Within r²SCAN+rVV10, a bilayer of H-WSeTe (Te-W-Se from the bottom) on H-WSeTe (Se-W-Te from the bottom) in AbA BaB stacking (sites lettered from the bottom, anions in capitals) (remark: not checked against measurements) is found to have a calculated bandgap of 1.33 eV.

Within PBEsol, (Ge, Ce)-codoped t-Hf0.5Zr0.5O2 (P42/nmc) with dopants on 6.25% and 6.25% of cation sites, respectively (fully relaxed, single Hf14Zr14Ge2Ce2O64 SQS) (remark: not checked against measurements) is found to have a calculated bandgap (counting any defect levels) of 2.27 eV.

monoclinic (P21/c) Hf0.5Zr0.5O2 with Sn on 6.25% of the cation sites (clamped to the polar phase's (111) plane at -2% biaxial strain, in its own lowest orientation, one quasi-random Hf15Zr15Sn2O64 cell) was studied in HSE06 on r²SCAN+rVV10 geometries (remark: not checked against measurements; the monoclinic phase is strongly distorted), where its calculated bandgap (counting any defect levels) equals 5.76 eV.

AlN:Ga,Gd (4.17 and 4.17 cat%, respectively), layered hexagonal structure with the layers fixed flat (fully relaxed, single Al44Ga2Gd2N48 SQS) was studied in PBEsol (remark: the same calculation in HSE06 missed its lab check; 4f levels left out), where its calculated bandgap (counting any defect levels) equals 2.85 eV.

Within HSE06 on r²SCAN+rVV10 geometries, tetragonal P42/nmc HfO2 with Y substituting 6.25% of the cation sites and charge-compensating vacancies on 1.56% of the O sites (film constrained in plane to the (001) net of the polar phase, biaxially strained by -1%, own lowest-energy orientation, alloy modeled by one Hf30Y2O63 SQS) (remark: not checked against measurements) is found to have a calculated bandgap (counting any defect levels) of 6.04 eV.

(W, N) co-doped rutile TiO2 with 1 W replacing Ti and 2 N replacing O in 16 formula units (most favourable arrangement found, vanishing stress tensor, Fmm2) was studied in HSE06 on r²SCAN+rVV10 geometries (remark: not checked against measurements), where its calculated bandgap equals 3.17 eV.

a bilayer of GaSe-type GaInSe2 (Se-Ga-In-Se from the bottom) on SnSe2 in AbC AccA stacking (atomic planes listed from the bottom, A/B/C for anions, layers strained to share one in-plane unit cell) was studied in r²SCAN+rVV10 (remark: not checked against measurements), where its calculated bandgap equals 0.76 eV.

Within HSE06 on r²SCAN+rVV10 geometries, a bilayer of GaSe-type Ga2SSe (Se-Ga-Ga-S from the bottom) on GaSe in AbbA CbbC stacking (sites lettered from the bottom, anions in capitals, strained to a common lattice) (remark: not checked against measurements) is found to have a calculated bandgap of 2.57 eV.